Formula; Space group; Case; Theory; Remark; Result
CH3NHCH2* → CH3NHCH* + H* on Co(0001); -; -; r2SCAN+rVV10//rev-vdW-DF2; the same calculation in rev-vdW-DF2 missed its lab check; activation barrier from the adsorbed reactant 0.61 eV
gaseous OtBu; -; name: tert-butoxyl radical; PBE0-D3(BJ)//ωB97X-D3(BJ); not checked against measurements; "vertical ionization energy 9.63 eV; adiabatic ionization energy (the cation is rearranged) 5.91 eV; vertical electron affinity 1.42 eV; anion vertical detachment energy 1.80 eV"
GaEt3 adsorbed on fluorinated wurtzite ZnO(10-10), with 11.9 F per nm²; -; not dissociated, surface concentration 0.75E14 cm-2; RPBE-D3//r2SCAN+rVV10; "not checked against measurements; partly dissociated, with a bond stretched by over 18%; the surface is metastable, as it has a lower form; at best metastable, as a reacted form is lower in r2SCAN+rVV10; a bond of the surface opens"; adsorption energy (negative if bound) -1.08 eV
CH3CHCHC* → CH2CHCHC* + H* on Rh(111); -; -; rev-vdW-DF2; not checked against measurements; reaction energy (each species adsorbed separately) -0.33 eV
gaseous Rh(OMe)3; -; name: trimethoxorhodium; binary-encounter-Bethe (BEB) theory on Hartree-Fock orbitals with an ωB97M-V threshold; "not checked against measurements; Hartree-Fock's electronic state may differ from DFT's"; "total electron-impact ionization cross section at 70 eV 16.9 Å²; total electron-impact ionization cross section at 100 eV 17.1 Å²; total electron-impact ionization cross section at 200 eV 14.5 Å²; total electron-impact ionization cross section at 500 eV 8.91 Å²; total electron-impact ionization cross section at 1000 eV 5.51 Å²"
tetragonal (P42/nmc) Hf0.5Zr0.5O2 with La on 12.5% of the cation sites and Nb on 12.5% of the cation sites; -; stress-free, one quasi-random Hf12Zr12La4Nb4O64 cell; r2SCAN+rVV10; the tetragonal cell is distorted, and is tetragonal only on average; "density 7.753 g/cm³; effective polar phonon frequency 224 cm-1"
amorphous In-Ga-Zn-O (In:Ga:Zn = 5:1:3); -; "O atom (bonded to 4 In; 2.91 Å from the defect) at an O vacancy holding two H (charge +2; as one H on metal and a hydroxyl; the missing O was bonded to 2 In and 1 Zn; nearest metals In at 2.0 Å, In at 2.1 Å, Zn at 2.3 Å, In at 3.2 Å and Zn at 3.3 Å)"; LAK on r2SCAN geometries; "such values missed their lab check; a learned potential made the glass"; quadrupole coupling C_Q of ¹⁷O -2.53 MHz
a free-standing (010) film of 6 cation layers cut from polar orthorhombic (Pca21) Hf0.5Zr0.5O2; -; polar axis c, Hf and Zr in alternate planes, with 4 H2O taken up on each face per 27 Å² cell; PBEsol on r2SCAN+rVV10 geometries; not checked against measurements; "energy relative to the bulk monoclinic (P21/c) phase and free H2O at 0 K -233.6 meV per cation; energy of the crystal that it was cut from relative to the bulk monoclinic (P21/c) phase 55.2 meV per cation"
single In_Si defect 1.4 Å beneath the Si-terminated NiSi2(111) surface; -; -; RPBE on rescaled rev-vdW-DF2 geometries; "the same calculation in rev-vdW-DF2 missed its lab check on pure metals; metastable, as the impurity lies lower away from the site"; "substitution energy (In taken from gaseous InH3 minus 3/2 H2, Si returned to solid Si) -0.35 eV; segregation energy (from the like site 4.6 Å deep, negative if this site is favored) 0.39 eV"
bare monoclinic HfO2(-111); -; "Mo atom (in F5Mo; bonded to 5 F, and to 2 O of the surface) of the adsorbed product of the step MoF6 → MoF5* + F*, coverage 0.76 per nm²"; PBEsol ΔSCF on r2SCAN+rVV10 geometries; "its lab check passed, but had no case like this; its calibration, in a metal, may not carry over; the product may have lower forms; less sure, as electrons probably drifted into a level that the hole pulls down; functionals disagree widely; less sure for a transition metal in a compound"; core-level Mo 3d5/2 binding energy (from the vacuum level of the adsorbate-free surface, calibrated to one measured line) 238.66 eV
gas-phase reaction Zr(NMe2)3(NEtMe) → Zr(NHMe)(NMe2)3 + C2H4; -; -; r2SCAN-D4//PBE0-D3(BJ); not checked against measurements; reaction enthalpy at 298 K 93.3 kJ/mol
SiCl3N(C(CH3)(NCH3))(CH3)* → SiCl2N(C(CH3)(NCH3))(CH3)* + Cl* on the Ru/Si-terminated (110) surface of CsCl-type RuSi; -; -; rev-vdW-DF2; this method missed its lab check; energy of the transition state relative to the gas-phase reactant 0.02 eV
wurtzite gallium(III) nitride; P6_3mc; substitutional cobalt on the gallium site (Co_Ga), μ_tot(q = +1) = 5 μB, μ_tot(q = 0) = 4 μB; r²SCAN; such values missed their lab check; emission width at 0 K (electron capture at charge +1) 0.37 eV
boron nitride; F-43m; substitutional sodium on the boron site (Na_B), q = +1, S = 3/2, without phonon–carrier scattering, n_def = 1×10²⁰ cm⁻³; PBEsol (partly with r2SCAN force constants) + T-matrix and Boltzmann transport; "the same calculation in r2SCAN missed its lab check on dopants that give free carriers; the defect's scattering is probably a little low; leaves out scattering by the defect's spin or reorientation; from a small supercell, whose images affect the defect strongly"; "lattice thermal conductivity at 300 K (free paths limited by boundaries to 20 nm) 56.1 W/(m K); lattice thermal conductivity at 300 K (free paths limited by boundaries to 100 nm) 133 W/(m K); lattice thermal conductivity at 300 K (free paths limited by boundaries to 1000 nm) 224 W/(m K)"
H_i near the a-Al2O3/a-InGaZnO4 interface; -; amorphous InGaZnO4 layer, 1.7 Å away from interface 2, bonded to 1 oxygen when the charge is +1 and to 1 indium when it is -1, Fermi level at the top of the valence band of amorphous InGaZnO4, with respect to H2 molecules; r²SCAN; "one site in one model; not checked against measurements"; "formation energy (charge +1) -2.05 eV; formation energy (charge -1) 2.73 eV"
gaseous MoBr(CO)3; -; name: bromotricarbonylmolybdenum; CCSD(T)//ωB97X-D3(BJ); not checked against measurements; "vertical ionization energy 8.73 eV; adiabatic ionization energy 8.31 eV; vertical electron affinity 3.17 eV; adiabatic electron affinity 3.60 eV; anion vertical detachment energy 3.91 eV"
wurtzite AlN with an Y cation site fraction of 25% and every dopant column along c fully occupied; -; σ = 0, Al36Y12N48 supercell; LDA; -; longitudinal sound speed along c at open circuit 8.75 km/s
isolated neutral Ni–Br atom pair; -; state: lowest found, energy reference: free atoms; scalar-relativistic Hartree-Fock; not checked against measurements; "interaction energy (0.6 Å apart) 871.7 eV; interaction energy (0.7 Å apart) 508.4 eV; interaction energy (0.8 Å apart) 295.7 eV; interaction energy (0.9 Å apart) 172.0 eV; interaction energy (1 Å apart) 103.9 eV; interaction energy (1.1 Å apart) 65.44 eV"
bare CoSi2(111), ending in a Si-Co-Si trilayer; -; "surface Si atom (bonded to 3 Co and 3 Si, and to O of the adsorbate; 0.1 Å above the adsorbate-free surface's top heavy atom) beside intact adsorbed acetone, coverage 0.91 per nm²"; RPBE ΔSCF on r2SCAN+rVV10 geometries; "its lab check passed, but had no case like this; a bond of the surface opens"; "core-level Si 2p3/2 binding energy (from the Fermi level, calibrated to one measured line) 99.54 eV; core-level Si 2p3/2 binding-energy shift (relative to the substrate's own line) 0.04 eV"
polar orthorhombic (Pca21) Hf0.5Zr0.5O2 with Mg on 3.12% of the cation sites and compensating vacancies on 1.56% of the O sites; -; (001) film at -1% biaxial strain, one quasi-random Zr16Hf15MgO63 cell, uniform polarization reversal with oxygen crossing the cation planes, through Pbcm; r2SCAN+rVV10; -; "mean travel of the anions relative to the cations 0.695 Å; effective charge of an anion over its travel -1.98 e"
the reaction AlHBr* → AlBr* + H* on Al-terminated γ-TiAl(110); -; -; optB88-vdW//rev-vdW-DF2; "the same calculation in rev-vdW-DF2 missed its lab check; no saddle was found on the path"; energy of the proposed path's top above the adsorbed reactant 0.10 eV
Ru(0001) fully covered with fcc-site H; -; "surface Ru atom (bonded to 2 H and 9 Ru, and to N of the adsorbate; 0.1 Å above the adsorbate-free surface's top heavy atom) beside reacted NH2 (turned into NH3 (with H from the slab, on Ru)), adsorbed at a surface density of 0.99 × 10¹⁴ per cm²"; r2SCAN+rVV10; other products may be lower; "shortest bond length Ru-H 1.92 Å; longest bond length Ru-H 1.94 Å; shortest bond length Ru-Ru 2.65 Å; longest bond length Ru-Ru 2.78 Å; bond length Ru-N (to the adsorbate) 2.26 Å"
wurtzite GaN doped with 8.33% Sc on the cation sites; -; uniform switching path through layered-hexagonal, (0001) film, ε_biax = -2%, one quasirandom Ga44Sc4N48 cell; r2SCAN+rVV10; -; "spontaneous polarization (half the charge switched along c) 139.0 μC/cm²; mean travel of the anions relative to the cations 1.340 Å; effective charge of an anion over its travel -2.91 e"
wurtzite cadmium selenide; -; fluorine interstitial (F_i); DD-RSH-CAM; "a lower state may be missing; this method missed its lab check"; "highest stable charge 1 e; lowest stable charge -1 e"
SiH4 adsorbed on graphite(0001); -; not dissociated, surface concentration 0.77E14 cm-2; rev-vdW-DF2//r2SCAN+rVV10; not checked against measurements; adsorption energy (negative if bound) -0.23 eV
the reaction TiF4* + Si* → TiF3* + SiF* on Si-terminated C54-TiSi2(111); -; -; rev-vdW-DF2; "the saddle is only one stage's, and another may be higher; DFT didn't follow the whole path"; "Ti-F distance in the transition state (breaking bond) 1.89 Å; F-Si distance in the transition state (forming bond) 2.26 Å; magnitude of the transition state's imaginary frequency (rigid slab) 107 cm-1; net Bader charge on the adsorbate in the transition state -0.30 e; zero-point correction to the forward barrier -0.02 eV"
Ir; Fm-3m; under a constant hydrostatic pressure of 8 GPa, in tension along [111], other stresses relaxed, stress and strain counted from the hydrostatic state; r²SCAN; past the first instability in r2SCAN; "stiffness of the softest long-wavelength acoustic wave (at 10% tensile strain) 89.4 GPa; stiffness of the softest long-wavelength acoustic wave (at 15% tensile strain) 15.0 GPa"
AlH(iPr-amd) adsorbed on Al/Co-terminated CoAl(110); -; iPr-amd: N,N'-diisopropylacetamidinate; RPBE//rev-vdW-DF2; the same calculation in rev-vdW-DF2 missed its lab check; formation energy (against Al(s), CH4(g), NH3(g) and H2(g)) 5.94 eV
Si4O5N2 in non-crystalline form; -; reaction Si-O + HF → Si-F + H-O of one molecule with one Si-O bond, at a representative 1.59 Å Si–O bond, attacked Si coordinated by 4 O, leaving O by 2 Si, Si–O–Si angle 128°, before adsorption of the molecule; r2SCAN+rVV10; a learned potential made the glass; "Bader charge of the attacked Si 3.27 e; Bader charge of the leaving O -1.64 e"
gaseous MnH(CO)4⁻; -; doublet, anion of: tetracarbonylhydridomanganese; ωB97X-D3(BJ); -; "Hirshfeld charge on the Mn atom -0.16 e; Hirshfeld charge on the H atom -0.10 e; least positive Hirshfeld charge on one carbonyl ligand -0.20 e; most positive Hirshfeld charge on one carbonyl ligand -0.18 e; Hirshfeld spin population on the Mn atom 0.60; Hirshfeld spin population on the H atom 0.01"
otherwise chlorine-terminated Si(001)-2×1 surface; -; reaction BCl3(g) → BCl2* + Cl* (dissociative adsorption) at the two atoms of one dimer (bare Si and bare Si), simulation cell of area 2.36 nm²; transition-state theory on HSE06-D3(BJ)//r2SCAN+rVV10; "r2SCAN+rVV10 missed its lab check on barriers; a barrierless path may exist"; "log10 of the rate of crossing the barrier in s⁻¹ (from the gas at 1 Torr, per free site, 400 °C) 3.7; log10 of the rate of crossing the barrier in s⁻¹ (from the gas at 1 Torr, per free site, 600 °C) 3.4; log10 of the rate of crossing the barrier in s⁻¹ (from the gas at 1 Torr, per free site, 800 °C) 3.2; log10 of the rate of crossing the barrier in s⁻¹ (from the gas at 1 Torr, per free site, 1000 °C) 3.1; log10 of the rate constant of crossing the barrier in s⁻¹ (from the adsorbed state, 400 °C) 11.4; log10 of the rate constant of crossing the barrier in s⁻¹ (from the adsorbed state, 600 °C) 11.5"
amorphous Ga-Zn oxide (Ga:Zn = 1:5); -; "Zn atom (bonded to 4 O; 4.00 Å from the defect) at interstitial H (charge -1; as H on metal; nearest metals Zn at 1.7 Å, Zn at 2.0 Å, Zn at 2.2 Å, Zn at 3.0 Å and Ga at 3.2 Å)"; r²SCAN; "not checked against measurements; a learned potential made the glass; usually not the lowest form at this charge; without the cell's charged background, about 0.2 eV higher per unit of positive charge; with the core hole its sign may differ"; "initial-state Zn 1s binding-energy shift (relative to its element's mean in the defect-free film) -0.39 eV; initial-state Zn 1s binding-energy shift (relative to the same atom without the defect) 0.00 eV"